Computed values

According to WC, Cr₅W₂ [I4/mmm, No. 139] (remark: doubtful: it includes the strain energy of another functional's geometry) has an E_form of 0.11 eV per atom.
At the DFT-r2SCAN level, NiCo6In [P4/mmm] shows an E_form of 0.10 eV per atom.
At the RPA@r²SCAN level, Nb2Ga [I4/mmm] shows an E_form of -0.25 eV per atom.
At the SevenNet-l3i5+D3(BJ) (machine-learned potential) level, Sc₂PbZrO₆ [R3, No. 146] shows an E_form of -3.01 eV per atom.
According to DFT-PBEsol, La₂CrRu₃P₄ [P4̄m2, No. 115] has an E_form of -0.91 eV per atom.
At the DFT-HSE06 level, Ga3PAs2 [I-4m2] shows an E_form of -0.48 eV per atom.
At the PET-OMat-S (machine-learned potential) level, RuAl₅Cu₂ [P6̄m2, No. 187] shows an E_form of 0.09 eV per atom.
According to RPA@r²SCAN, KScSe₂ [P3m1, No. 156] (remark: doubtful: it includes the strain energy of another functional's geometry) has an E_form of -1.73 eV per atom.
According to PET-OMat-S (machine-learned potential), ScMo₂AlIn₃ [Cm, No. 8] has an E_form of 0.00 eV per atom.
At the DFT-HSE06 level, MoRuGe [P6̄m2, No. 187] shows an E_form of -0.20 eV per atom.
At the DFT-PBEsol level, MgCdPd4Ga2 [P4/mmm] shows an E_form of -0.60 eV per atom.
At the AM05 level, Rb₂FeO₄ [Cmcm, No. 63] (FM ordering) shows an E_form of -1.57 eV per atom.
At the PET-OMat-S (machine-learned potential) level, MnAuLi [I4mm, No. 107] shows an E_form of -0.14 eV per atom.
At the DFT-HSE06 level, ZrPt₃Se₆Te₂ [P3m1, No. 156] (remark: doubtful: it includes the strain energy of another functional's geometry) shows an E_form of -0.73 eV per atom.
According to DFT-HSE06, MgCdTe₂ [Cm, No. 8] (ordered, space group Cm, 54% unlike pairs) has an E_form of -0.81 eV per atom.
At the DFT-PBEsol level, Na4Li4HfZrO8 [P-1] shows an E_form of -2.40 eV per atom.
At the DFT-r2SCAN level, Rh₄NiPdZn₆ [I4/mmm, No. 139] shows an E_form of -0.43 eV per atom.
At the PET-OMat-S+D3(BJ) (machine-learned potential) level, Cd₂Zn₃S₂Te₃ [R3m, No. 160] shows an E_form of -0.47 eV per atom.
According to PET-OMat-S (machine-learned potential), Ir₂Co₃PtAl₂ [Pmmm, No. 47] has an E_form of -0.33 eV per atom.
At the DFT-HSE06 level, WMoCo₃Al₃ [Pmm2, No. 25] shows an E_form of -0.19 eV per atom.
At the DFT (LDA) level, SiNiGe [Pnma, No. 62] (remark: doubtful: it includes the strain energy of another functional's geometry) shows an E_form of -0.18 eV per atom.
At the vdW-DF-cx level, CaIrP [Pmc21] (remark: doubtful: it includes the strain energy of another functional's geometry) shows an E_form of -0.93 eV per atom.
At the DFT-PBEsol level, Hf₃Ni₄Ge₄ [Immm, No. 71] shows an E_form of -0.74 eV per atom.
According to DFT-PBEsol, In₂Ga₄PSb₅ [P3m1, No. 156] has an E_form of -0.06 eV per atom.